Relaxed structures from a DFT study of the Ga vacancy at the Ga core of the 30° Shockley partial in GaP (F-43m)

They can include metastable forms and reference structures, such as a clean host or a free molecule. Learned potentials proposed many of the starting structures, and made any amorphous part.

The defect in the dipole's cell (Ga287P288, net moment 1 μB), relaxed in r2SCAN:
575
Lattice="20.6184 -18.908 0.9328 19.5518 18.908 -0.8187 0 0 15.4207" pbc="T T T"
P 12.015 9.053 -0.351
Ga 27.631 9.819 -0.258
Ga 14.247 9.874 -0.262
P 14.257 12.254 -0.286
P 16.538 5.909 -0.174
Ga 25.449 6.675 -0.154
P 18.739 9.045 -0.167
P 25.416 9.03 -0.182
Ga 16.508 13.018 -0.18
Ga 16.605 3.552 -0.098
P 23.232 5.89 -0.116
Ga 18.77 6.687 -0.134
Ga 20.968 9.823 -0.149
P 20.965 12.182 -0.137
Ga 23.188 12.96 -0.15
P 23.208 15.319 -0.092
P 16.554 15.375 -0.14
Ga 18.803 16.158 -0.071
P 21.08 2.748 -0.037
Ga 23.296 3.533 -0.044
P 12.479 -0.438 0.145
P 18.98 -0.39 0.082
P 25.656 -0.404 0.111
Ga 14.635 0.403 0.064
Ga 21.198 0.391 0.078
Ga 27.852 0.411 0.074
P 16.889 -3.532 0.212
Ga 19.106 -2.748 0.186
Ga 12.495 -2.804 0.281
Ga 25.82 -2.762 0.265
P 28.153 -6.688 0.397
P 30.39 -3.484 0.409
Ga 10.318 -6.058 0.454
Ga 30.389 -5.863 0.48
P 10.348 -3.743 0.456
P 8.074 -6.746 0.575
Ga 32.626 -2.603 0.643
Ga 5.862 -2.795 0.681
P 5.908 -0.416 0.814
P 32.593 -0.215 0.772
Ga 3.758 0.422 0.906
Ga 37.349 0.394 0.894
P 39.591 -0.385 0.995
P 4.065 2.77 1.141
Ga 6.332 3.538 1.213
P 6.388 5.901 1.317
Ga 33.243 3.681 1.351
P 33.201 6.015 1.499
Ga 8.641 6.659 1.5
P 9.217 -0.601 1.615
P 10.993 2.699 1.626
Ga 10.894 9.86 1.553
P 31.006 2.931 1.738
Ga 13.22 3.537 1.738
P 13.166 5.899 1.658
Ga 15.4 6.702 1.73
Ga 28.763 6.745 1.672
P 15.378 9.069 1.681
P 28.748 9.085 1.664
Ga 17.618 9.844 1.75
P 19.892 5.896 1.806
P 26.566 5.908 1.774
Ga 22.117 6.676 1.81
P 22.084 9.034 1.779
Ga 24.306 9.812 1.754
P 17.623 12.206 1.752
P 24.296 12.169 1.764
Ga 19.858 12.983 1.793
P 19.904 15.343 1.849
P 24.411 2.749 1.897
P 17.734 2.757 1.856
Ga 19.959 3.539 1.879
Ga 26.613 3.549 1.85
Ga 22.134 16.134 1.858
P 15.663 -0.391 2.045
P 22.324 -0.4 2.02
Ga 11.309 0.376 1.998
Ga 17.875 0.402 2.012
Ga 24.529 0.393 2.017
P 18.029 -16.143 2.078
Ga 20.235 -15.344 2.064
P 20.234 -3.536 2.124
Ga 22.456 -2.759 2.135
Ga 15.782 -2.75 2.142
P 28.837 -0.405 2.08
Ga 30.888 0.624 2.108
P 20.305 -12.978 2.156
Ga 15.875 -12.152 2.215
Ga 22.53 -12.198 2.171
P 22.551 -9.833 2.205
Ga 18.095 -9.029 2.205
P 18.069 -6.671 2.194
P 24.772 -6.694 2.231
Ga 20.291 -5.895 2.181
P 13.576 -3.553 2.227
P 26.963 -3.548 2.229
P 15.873 -9.799 2.252
Ga 24.784 -9.058 2.25
Ga 13.615 -5.912 2.269
Ga 27.006 -5.912 2.3
Ga 9.19 -2.89 2.307
Ga 29.198 -2.744 2.281
P 29.28 -9.868 2.393
Ga 11.425 -9.064 2.385
P 11.407 -6.715 2.406
P 31.525 -6.667 2.432
Ga 6.961 -5.969 2.518
Ga 33.764 -5.852 2.563
P 6.975 -3.615 2.557
P 33.796 -3.47 2.573
Ga 7.212 0.387 2.624
Ga 36.072 -2.73 2.721
P 2.716 -0.405 2.83
Ga 0.511 0.409 2.845
Ga 34.079 0.513 2.751
P 36.253 -0.366 2.858
P 7.504 2.706 3.129
P 34.257 2.829 3.279
Ga 32.104 6.752 3.445
Ga 9.782 3.444 3.478
P 9.778 5.834 3.459
P 12.015 9.047 3.504
Ga 29.879 3.711 3.637
P 29.868 6.029 3.602
Ga 12.015 6.667 3.56
Ga 27.641 9.829 3.614
Ga 14.251 9.855 3.595
P 14.263 12.23 3.578
P 14.359 2.749 3.71
P 16.531 5.905 3.677
P 23.239 5.894 3.745
Ga 18.766 6.686 3.721
Ga 25.456 6.684 3.707
P 18.738 9.047 3.684
P 25.423 9.04 3.679
Ga 20.97 9.827 3.705
P 20.973 12.189 3.715
Ga 16.51 12.999 3.676
Ga 23.201 12.971 3.704
P 16.554 15.363 3.726
P 21.087 2.751 3.823
P 27.725 2.772 3.785
Ga 16.596 3.543 3.76
Ga 23.301 3.536 3.819
P 23.249 15.336 3.759
Ga 18.799 16.144 3.783
P 19.015 -0.392 3.939
Ga 14.484 0.399 3.942
Ga 21.223 0.395 3.941
P 21.34 -16.135 3.984
Ga 16.937 -15.335 4.011
Ga 23.574 -15.344 4.008
Ga 19.117 -2.751 4.043
P 12.239 -0.413 4.043
P 25.594 -0.41 3.991
Ga 27.764 0.406 3.987
P 16.97 -12.968 4.121
P 23.645 -12.982 4.101
Ga 19.191 -12.187 4.089
P 19.202 -9.823 4.128
Ga 21.429 -9.046 4.128
P 21.409 -6.684 4.117
Ga 16.955 -5.896 4.124
Ga 23.64 -5.911 4.145
P 16.904 -3.538 4.067
P 23.585 -3.55 4.085
Ga 12.443 -2.767 4.142
Ga 25.814 -2.767 4.128
Ga 25.885 -12.206 4.168
P 25.915 -9.838 4.19
Ga 14.764 -9.036 4.192
P 14.74 -6.683 4.183
P 28.165 -6.678 4.249
P 12.547 -9.819 4.288
Ga 28.157 -9.057 4.295
Ga 10.263 -5.899 4.324
Ga 30.406 -5.854 4.331
P 10.223 -3.507 4.328
P 30.425 -3.463 4.252
P 8.066 -6.724 4.44
Ga 5.931 -2.796 4.53
Ga 32.714 -2.724 4.53
P 6.178 -0.427 4.623
P 33.028 -0.365 4.746
Ga 3.925 0.394 4.726
P 39.546 -0.394 4.853
Ga 37.341 0.422 4.859
Ga 30.96 0.64 4.946
P 4.092 2.756 4.987
Ga 6.348 3.526 5.053
P 6.396 5.893 5.161
Ga 33.215 3.631 5.26
P 33.215 5.973 5.342
Ga 8.644 6.656 5.348
Ga 10.893 9.856 5.407
P 10.95 2.674 5.506
P 31.007 2.888 5.51
P 13.154 5.88 5.517
P 15.377 9.051 5.538
P 28.754 9.063 5.536
Ga 13.199 3.512 5.603
P 26.568 5.906 5.639
Ga 15.394 6.685 5.586
Ga 28.775 6.714 5.567
P 22.08 9.033 5.635
Ga 17.616 9.835 5.603
Ga 24.303 9.808 5.613
P 17.625 12.198 5.608
P 24.288 12.163 5.626
Ga 19.86 12.981 5.645
P 17.738 2.759 5.71
Ga 19.963 3.539 5.736
Ga 26.621 3.55 5.707
P 19.892 5.897 5.661
Ga 22.117 6.675 5.667
P 19.907 15.343 5.7
Ga 22.138 16.138 5.699
P 15.682 -0.396 5.846
Ga 17.888 0.403 5.839
P 24.418 2.746 5.762
P 18 -16.129 5.941
Ga 20.229 -15.34 5.918
P 22.321 -0.402 5.9
P 29.048 -0.366 5.861
Ga 24.526 0.389 5.914
P 20.294 -12.977 6.01
Ga 22.524 -12.192 6.025
Ga 20.288 -5.899 6.04
P 20.232 -3.539 5.985
Ga 15.783 -2.755 5.983
Ga 22.454 -2.761 5.995
Ga 11.18 0.366 6.048
Ga 15.884 -12.174 6.069
P 15.873 -9.817 6.108
P 22.55 -9.829 6.059
Ga 24.786 -9.053 6.106
Ga 18.093 -9.038 6.063
P 18.066 -6.678 6.054
P 24.781 -6.686 6.085
Ga 13.618 -5.919 6.112
P 13.578 -3.56 6.051
P 26.993 -3.532 6.077
Ga 29.238 -2.724 6.127
P 29.28 -9.871 6.245
Ga 11.424 -9.071 6.218
P 11.408 -6.724 6.203
Ga 27.02 -5.901 6.153
P 31.526 -6.671 6.29
Ga 6.953 -5.98 6.391
Ga 33.776 -5.901 6.442
Ga 9.157 -2.889 6.377
P 6.95 -3.63 6.453
P 33.823 -3.534 6.474
Ga 36.085 -2.755 6.604
P 2.738 -0.398 6.62
Ga 0.525 0.408 6.669
Ga 7.081 0.404 6.673
P 36.27 -0.389 6.795
Ga 34.085 0.462 6.779
P 7.465 2.733 7.005
P 9.158 -0.597 7.058
P 34.254 2.797 7.169
Ga 9.758 3.462 7.346
P 9.768 5.844 7.316
Ga 32.112 6.72 7.306
Ga 12.01 6.666 7.415
P 12.013 9.043 7.359
P 14.274 12.199 7.449
Ga 29.942 3.529 7.535
P 16.534 5.912 7.535
P 29.911 5.899 7.464
P 18.735 9.047 7.541
P 25.417 9.026 7.537
Ga 14.256 9.834 7.457
Ga 27.635 9.807 7.476
Ga 16.518 12.985 7.54
P 14.38 2.749 7.564
P 27.742 2.76 7.642
Ga 16.603 3.554 7.613
P 23.235 5.889 7.603
Ga 18.767 6.689 7.575
Ga 25.454 6.671 7.571
Ga 20.964 9.825 7.561
P 20.96 12.184 7.573
Ga 23.184 12.962 7.56
P 16.571 15.346 7.598
P 23.203 15.322 7.617
Ga 18.818 16.141 7.648
P 21.087 2.748 7.682
Ga 23.306 3.531 7.681
P 21.337 -16.137 7.831
Ga 23.578 -15.348 7.849
P 18.985 -0.39 7.804
P 25.721 -0.403 7.827
Ga 14.631 0.404 7.776
Ga 21.206 0.39 7.811
Ga 27.937 0.419 7.806
Ga 16.924 -15.336 7.899
P 23.643 -12.986 7.946
P 16.888 -3.536 7.924
P 23.598 -3.544 7.935
Ga 19.106 -2.75 7.9
P 12.476 -0.438 7.857
P 16.97 -12.974 7.986
Ga 19.192 -12.191 7.951
Ga 25.887 -12.217 8.016
P 19.204 -9.828 7.985
P 25.914 -9.846 8.042
Ga 14.755 -9.049 8.048
Ga 21.43 -9.047 7.985
P 14.725 -6.688 8.04
P 21.414 -6.684 7.971
Ga 16.944 -5.898 7.981
Ga 23.645 -5.907 7.997
Ga 12.493 -2.805 7.994
Ga 25.83 -2.764 7.974
P 12.533 -9.83 8.14
Ga 28.157 -9.062 8.149
P 28.165 -6.682 8.104
P 30.429 -3.462 8.115
Ga 10.316 -6.059 8.174
Ga 30.405 -5.853 8.189
P 10.345 -3.744 8.171
P 8.074 -6.754 8.297
Ga 5.857 -2.793 8.39
Ga 32.73 -2.733 8.408
P 5.9 -0.414 8.519
Ga 3.747 0.422 8.611
P 33.018 -0.392 8.675
P 39.614 -0.398 8.718
Ga 37.403 0.405 8.763
P 4.057 2.769 8.851
Ga 6.326 3.536 8.921
P 6.384 5.898 9.027
Ga 33.222 3.586 9.19
P 33.219 5.937 9.206
Ga 8.637 6.653 9.209
P 9.211 -0.599 9.322
P 10.99 2.699 9.337
Ga 10.888 9.849 9.262
Ga 13.217 3.536 9.449
P 13.164 5.897 9.37
Ga 15.4 6.695 9.447
Ga 28.802 6.671 9.409
P 28.764 9.031 9.383
P 15.379 9.058 9.408
P 31.047 2.753 9.477
P 19.888 5.898 9.516
P 26.583 5.89 9.493
Ga 22.113 6.678 9.522
P 22.079 9.035 9.489
Ga 17.617 9.837 9.464
Ga 24.301 9.813 9.465
P 17.625 12.197 9.477
P 24.291 12.17 9.474
Ga 19.858 12.981 9.508
P 24.439 2.74 9.616
P 17.732 2.758 9.567
Ga 19.957 3.54 9.59
Ga 26.648 3.532 9.583
P 19.906 15.34 9.573
Ga 22.134 16.134 9.571
P 22.375 -0.397 9.741
Ga 11.304 0.376 9.708
Ga 17.87 0.402 9.724
P 18.01 -16.138 9.809
Ga 20.236 -15.347 9.779
P 20.241 -3.536 9.833
Ga 22.466 -2.757 9.846
P 15.658 -0.393 9.756
P 29.017 -0.411 9.785
Ga 24.606 0.383 9.752
P 20.296 -12.983 9.869
Ga 15.883 -12.187 9.94
Ga 22.526 -12.202 9.881
P 22.547 -9.837 9.914
Ga 18.092 -9.041 9.917
P 18.069 -6.68 9.904
P 24.771 -6.697 9.938
Ga 20.292 -5.897 9.891
P 13.574 -3.559 9.937
P 26.967 -3.554 9.93
Ga 15.779 -2.753 9.853
Ga 31.183 0.414 9.893
P 15.872 -9.827 9.961
Ga 24.781 -9.062 9.959
Ga 13.613 -5.92 9.979
Ga 27.007 -5.918 10.006
Ga 9.186 -2.887 10.018
Ga 29.204 -2.767 9.993
P 29.274 -9.876 10.103
Ga 11.428 -9.084 10.102
P 11.407 -6.731 10.118
P 31.519 -6.682 10.148
Ga 6.956 -5.965 10.229
Ga 33.776 -5.924 10.304
P 6.971 -3.612 10.267
P 33.826 -3.571 10.328
Ga 7.206 0.389 10.331
Ga 36.091 -2.775 10.478
P 2.723 -0.405 10.542
Ga 0.52 0.408 10.588
P 36.355 -0.424 10.7
Ga 34.21 0.422 10.696
P 7.501 2.707 10.838
P 34.294 2.775 11.082
Ga 9.78 3.443 11.188
P 9.776 5.833 11.17
Ga 32.128 6.696 11.172
P 12.012 9.045 11.217
P 29.915 5.906 11.333
Ga 12.013 6.666 11.272
Ga 14.25 9.85 11.325
Ga 27.642 9.821 11.31
P 14.264 12.219 11.324
P 14.357 2.748 11.421
Ga 29.969 3.546 11.422
P 16.529 5.903 11.393
P 23.239 5.892 11.45
Ga 18.763 6.686 11.432
Ga 25.457 6.678 11.413
P 18.737 9.046 11.399
P 25.423 9.036 11.384
Ga 20.967 9.828 11.416
P 20.973 12.189 11.429
Ga 16.51 12.995 11.405
Ga 23.199 12.973 11.415
P 21.09 2.75 11.528
P 27.769 2.746 11.52
Ga 16.593 3.542 11.471
Ga 23.306 3.534 11.524
P 16.557 15.347 11.479
P 23.249 15.337 11.471
Ga 18.797 16.146 11.509
P 19.019 -0.393 11.642
Ga 21.23 0.392 11.641
P 21.329 -16.135 11.704
Ga 23.565 -15.347 11.718
P 25.74 -0.4 11.718
Ga 14.479 0.398 11.652
Ga 27.976 0.397 11.743
Ga 16.948 -15.346 11.788
P 23.638 -12.986 11.811
Ga 19.194 -12.188 11.811
P 19.204 -9.824 11.841
Ga 21.43 -9.044 11.84
P 21.414 -6.681 11.826
Ga 16.954 -5.901 11.832
P 16.905 -3.542 11.775
P 23.599 -3.542 11.792
Ga 19.118 -2.752 11.751
Ga 25.833 -2.762 11.837
P 12.235 -0.414 11.753
P 16.977 -12.976 11.852
Ga 25.878 -12.214 11.878
P 25.904 -9.849 11.9
Ga 14.763 -9.052 11.901
P 14.739 -6.695 11.89
Ga 23.646 -5.905 11.854
Ga 12.44 -2.768 11.851
P 32.372 -0.363 11.936
P 12.554 -9.862 11.992
Ga 28.144 -9.075 12.006
P 28.139 -6.705 11.959
Ga 10.261 -5.901 12.029
Ga 30.371 -5.896 12.047
P 10.221 -3.509 12.035
P 30.351 -3.532 11.971
P 8.065 -6.729 12.142
Ga 32.593 -2.719 12.146
Ga 5.93 -2.792 12.24
P 6.183 -0.425 12.333
Ga 3.932 0.394 12.44
P 39.573 -0.397 12.592
Ga 37.358 0.389 12.742
P 4.091 2.757 12.696
Ga 6.347 3.526 12.762
P 6.396 5.894 12.871
P 33.236 5.946 13.074
Ga 8.644 6.658 13.059
Ga 10.894 9.864 13.119
P 10.949 2.675 13.217
Ga 33.308 3.583 13.153
P 13.154 5.882 13.229
Ga 28.78 6.71 13.243
P 28.755 9.059 13.223
Ga 13.198 3.513 13.314
P 26.571 5.901 13.339
Ga 15.393 6.686 13.303
P 22.08 9.032 13.343
P 15.378 9.052 13.261
Ga 17.617 9.835 13.32
Ga 24.302 9.809 13.317
P 17.628 12.195 13.33
P 24.289 12.164 13.333
P 17.737 2.757 13.417
P 31.092 2.815 13.376
Ga 19.96 3.539 13.439
Ga 26.626 3.543 13.419
P 19.891 5.897 13.368
Ga 22.115 6.675 13.371
Ga 19.861 12.982 13.36
P 19.911 15.34 13.418
Ga 22.14 16.137 13.413
Ga 17.886 0.401 13.541
P 24.42 2.744 13.462
Ga 20.218 -15.339 13.648
P 15.68 -0.397 13.551
P 22.333 -0.401 13.59
Ga 24.544 0.386 13.587
P 18.008 -16.132 13.707
P 20.3 -12.974 13.73
Ga 22.525 -12.19 13.739
Ga 20.292 -5.896 13.749
P 20.236 -3.536 13.692
Ga 15.782 -2.755 13.69
Ga 22.459 -2.759 13.7
P 29.183 -0.354 13.725
Ga 15.886 -12.166 13.801
P 15.876 -9.809 13.82
P 22.55 -9.827 13.771
Ga 24.784 -9.052 13.817
Ga 18.096 -9.033 13.775
P 18.069 -6.674 13.763
P 24.778 -6.686 13.797
Ga 13.618 -5.92 13.816
P 13.578 -3.561 13.757
P 26.983 -3.532 13.793
Ga 11.181 0.367 13.759
Ga 11.426 -9.076 13.911
P 11.409 -6.727 13.903
Ga 27.015 -5.903 13.865
Ga 29.22 -2.721 13.867
Ga 31.462 0.527 13.922
P 29.28 -9.87 13.956
P 31.52 -6.664 14.002
Ga 6.953 -5.976 14.092
Ga 33.746 -5.795 14.134
P 33.777 -3.402 14.138
Ga 9.158 -2.888 14.085
P 6.95 -3.628 14.16
Ga 36.086 -2.601 14.306
P 2.761 -0.401 14.339
Ga 0.551 0.4 14.392
Ga 7.084 0.406 14.386
P 36.014 -0.277 14.492
P 7.466 2.736 14.716
P 9.16 -0.596 14.77
P 34.315 2.645 14.984
P 9.77 5.848 15.028
Ga 32.112 6.753 15.001
Ga 9.759 3.465 15.057
Ga 12.013 6.674 15.126
Ga 29.907 3.636 15.227
P 29.888 5.979 15.167
P 14.381 2.749 15.274
P 27.73 2.77 15.352
P 21.351 -16.139 15.546
Ga 16.858 -15.302 15.646
Ga 23.581 -15.347 15.562
P 23.591 -3.544 15.648
P 23.647 -12.985 15.658
P 16.987 -12.942 15.707
Ga 19.198 -12.172 15.666
Ga 25.888 -12.217 15.727
P 19.212 -9.812 15.697
Ga 21.435 -9.038 15.697
P 14.726 -6.676 15.748
P 21.416 -6.678 15.683
Ga 16.946 -5.892 15.689
Ga 23.644 -5.905 15.71
P 12.531 -9.802 15.842
P 25.913 -9.847 15.754
Ga 14.756 -9.033 15.755
Ga 28.153 -9.064 15.859
